DFT results

| Crystal | Symmetry | System | Theory | Remark | Result |
|---|---|---|---|---|---|
| zinc-blende gallium arsenide | F-43m | As_Ga, charge 0, atom: As with 4 As at 2.57 to 2.61 Å, part of the defect | r2SCAN ΔSCF | such values missed their lab check; one k-point can split like atoms by about 0.3 eV | core-level As 3d binding-energy shift (relative to the perfect crystal) 0.75 eV; initial-state part of the As 3d shift (relative to the perfect crystal) 0.89 eV; final-state (screening) part of the As 3d shift (relative to the perfect crystal) -0.14 eV |
| wurtzite gallium nitride | P63mc | Na_i | HSE06 hybrid DFT | a lower state may be missing; this method missed its lab check | highest stable charge 1 e; lowest stable charge 0.00 e |
| the gas-phase reaction TiCp2Cl2 + H2O → TiCp2Cl(OH) + HCl | - | - | PBE0-D3(BJ) | not checked against measurements | reaction enthalpy at 298 K 48.2 kJ/mol; reaction entropy at 298 K and 1 bar 0 J/(mol K) |
| reaction TaF2(g) + e⁻ → TaF⁺(g) + F⁻(g) + e⁻ | - | - | CCSD(T)//ωB97X-D3(BJ) | not checked against measurements; a ground state's spin is unsure | thermochemical threshold energy at 0 K 10.83 eV |
| the reaction CH3C* → CH3* + C* on Mo(111) | - | - | rev-vdW-DF2 | not checked against measurements | reaction energy (each species adsorbed separately) 0.07 eV |
| RuCp2 adsorbed on bare Ti(0001) | - | coverage 0.84 per nm², intact | r2SCAN+rVV10 | this method missed its lab check; partly dissociated, with a bond stretched by over 18%; may include a change of the slab's magnetic state; the slab's magnetism is unchecked; the slab's magnetism is probably much exaggerated; at best metastable, as a reacted form is lower in r2SCAN+rVV10 | adsorption energy (negative if bound) -3.97 eV |
| bare W(110) slab | - | reaction Hf(MeCp)2Me(OMe) → C14H19HfO* + H* (by C-H scission; Hf(MeCp)2Me(OMe) = methoxo(methyl)bis(methylcyclopentadienyl)hafnium) at a full inhibitor layer of 3-hexyne (bound by hexyne → C6H9* + ½ H2; 3.4 per nm²), lateral cell area 1.48 nm², under 10 Pa of gas | transition-state theory on optB88-vdW//r2SCAN+rVV10 | not checked against measurements; a product has no bond to the surface, and might desorb; assumes that the H is carried off; with estimated vibrations | log10 of the net rate per site in s⁻¹, ignoring competing reactions (150 °C) -15.6; log10 of the net rate per site in s⁻¹, ignoring competing reactions (250 °C) -13.5; log10 of the net rate per site in s⁻¹, ignoring competing reactions (350 °C) -12.0 |
| the gas-phase dissociation WO2F2 → WOF2 + O | - | - | B2GP-PLYP-D3(BJ)//ωB97X-D3(BJ) | not checked against measurements | bond dissociation energy at 0 K 7.22 eV |
| Pb interstitial in a-Al2O3 | - | ground-state site in each structural model, averaged over models | PBEsol on r2SCAN geometries | not checked against measurements; a learned potential made the glass; this method may prefer other sites; inside a band | transition level above valence band (+4/+2) -0.54 eV |
| W adatom on a free-standing 1T-TiS2 monolayer containing a single top-layer S vacancy | - | adsorbed state for incidence from below | r2SCAN+rVV10 | - | Bader charge of W 0.65 e; shortest W-S distance 2.25 Å; shortest W-Ti distance 2.71 Å |
| supported Pt_6 cluster on bare β-phase Si3N4(0001) | - | without surface reaction | r2SCAN+rVV10 | this method missed its lab check; the surface is metastable, as it has a lower form; the flat form isn't level | energy of the heaped or upright form less the flat-lying form 1.14 eV |
| a-Ga-Zn-O (cation ratio Ga:Zn = 2:1) | - | O atom (bonded to 3 Ga; to 2 Ga without the defect; 2.57 Å from the defect) at interstitial H (charge -1; as a hydroxyl; nearest metals Ga at 2.4 Å, Ga at 2.4 Å, Ga at 2.5 Å, Ga at 2.5 Å and Ga at 2.6 Å) | r2SCAN meta-GGA | not checked against measurements; a learned potential made the glass; metals trap two of the electrons, and in HSE06 such forms are almost never as stable as charge +1; without the cell's charged background, about 0.2 eV higher per unit of positive charge; with the core hole its sign may differ | initial-state O 1s binding-energy shift (relative to its element's mean in the defect-free film) -0.56 eV; initial-state O 1s binding-energy shift (relative to the same atom without the defect) -0.73 eV |
| interstitial H near the interface of amorphous Al2O3 on β-Ga2O3(-201) | - | 5.3 Å into the amorphous Al2O3 from interface 1, bonded to 1 O at charge +1, bonded to 2 Al at charge -1, Fermi level at the VBM of β-Ga2O3, against H2 molecules | r2SCAN meta-GGA | one site in one model; not checked against measurements | formation energy (charge +1) -3.08 eV; formation energy (charge 0) 2.44 eV; formation energy (charge -1) 4.10 eV |
| vacancy-compensated Sr-doped Pca2₁ HfO2, Sr on 3.12% of cation sites and vacancies on 1.56% of O sites | - | (001) film, -3% biaxial strain, Hf31SrO63 SQS cell, homogeneous polarization switching via the tetragonal phase | r2SCAN+rVV10 | - | mean travel of the anions relative to the cations 0.561 Å; effective charge of an anion over its travel -2.06 e |
| wurtzite-type AlN with scandium substituted on 25% of the cation sites | - | (0001) film, ε_xx = ε_yy = 0%, single SQS cell (Al36Sc12N48) | r2SCAN+rVV10 | - | effective coordination number of Al 4.0; mean bond length of Al 1.901 Å; effective coordination number of Sc 4.0; mean bond length of Sc 2.072 Å; effective coordination number of N 3.8; mean bond length of N 1.930 Å |
| H at a subsurface interstitial site of Al-terminated Al3Ti(110) | - | 1.4 hydrogen atoms per nm², in the most stable of the sites lying 2.15 to 4.3 Å under the surface | rev-vdW-DF2 | - | height of H above the clean surface's top atoms -3.81 Å; distance from H to the nearest Ti 1.79 Å; distance from H to the nearest Al 1.92 Å; Bader charge of H -1.08 e |
| Zn diffusion along the Σ5(210)[001] STGB in fcc Al | - | - | RPBE | the same calculation in r2SCAN missed its lab check | segregation energy from its most stable site in bulk Al (negative if bound) -0.15 eV |
| Ir(cyclo[CCHCHCHCH])(C2H4)2 adsorbed on Si-terminated IrSi(011) (axes b < a < c) | - | - | rev-vdW-DF2 | - | shortest bond from adsorbate Ir to surface Si 2.42 Å; shortest bond from adsorbate Ir to surface Ir 2.72 Å; shortest bond from adsorbate C to surface Si 1.91 Å; shortest bond from adsorbate C to surface Ir 2.17 Å; longest Ir-C bond length within the adsorbate 2.15 Å; longest C-C bond length within the adsorbate 1.54 Å |
| Al-terminated θ-CuAl2(100) with 7.8 O atoms per nm², deposited at random and annealed | - | mean of 2 samples, cut with its top layer 1.09 Å above the next (Al) layer, 115 Å² surface cell | r2SCAN + Boltzmann transport | this method missed its lab check on pure metals; the bare face reconstructs in this cell | diffuseness 1 - p of electron scattering (share of drift momentum lost, 0 if specular) 0.807; added resistivity times thickness per surface of a thick film (averaged over current directions) 11.76 μΩ cm nm; added resistivity times thickness per surface of a thick film (current along [001]) 10.44 μΩ cm nm; added resistivity times thickness per surface of a thick film (current along [010]) 13.09 μΩ cm nm |
| amorphous In-Ga oxide (In:Ga = 2:1) | - | Ga atom (with a share of the trapped electrons; neighbours O at 1.86, 1.91 and 1.96 Å; nearest metal In at 3.05 Å; 1.78 Å from the defect) at an O vacancy (charge 0; the missing O was bonded to 1 In and 2 Ga; nearest metals In at 1.7 Å, Ga at 1.8 Å, Ga at 2.5 Å, Ga at 3.3 Å and In at 3.4 Å) | HSE06 on r2SCAN geometries | such values missed their lab check; a learned potential made the glass; includes a lasting rearrangement of the glass | quadrupole coupling C_Q of ⁷¹Ga -13.2 MHz; field-gradient asymmetry η 0.59 |
| gas-phase dissociation SbH2(OMe) → SbH2 + OCH3 | - | - | r2SCAN-D4//ωB97X-D3(BJ) | not checked against measurements | bond dissociation energy at 0 K 2.50 eV |
| Co(0001) (clean surface) | - | Cl atom (in Cl2Si; bonded to Si) of reacted SiHCl3 (split into Cl2Si (on Co), H (on Co) and Cl (on Co)), adsorbed at an areal density of 1.19/nm² | PBEsol ΔSCF on r2SCAN+rVV10 geometries | not checked against measurements; other products may be lower | core-level Cl 2p3/2 binding-energy shift (relative to Cl bonded to Si in gaseous SiHCl3, after adding the adsorbate-free surface's work function) -2.58 eV |
| platinum silicide (PtSi) | Pnma | randomly distributed Si vacancies, defect-to-lattice-site ratio 3.0:100, corresponding to 6% of the silicon positions | DFT (PBEsol) | the perfect host distorts too | shortest distance from Si to the nearest Si 2.67 Å; shortest distance from Si to the nearest Pt 2.32 Å; shortest distance from Pt to the nearest Pt 2.76 Å |
| P42/nmc-phase ZrO2 with 6.25% Ce on the cation sublattice, dopants filling neighbouring cation planes one by one, the planes normal to the b axis of the polar phase | - | fully relaxed Zr30Ce2O64 supercell | HSE06 hybrid DFT | the same calculation in r2SCAN+rVV10 missed its lab check | mean static permittivity (at fixed strain) 52.4; lowest principal static permittivity (at fixed strain) 19.4; middle principal static permittivity (at fixed strain) 68.2; highest principal static permittivity (at fixed strain) 69.5 |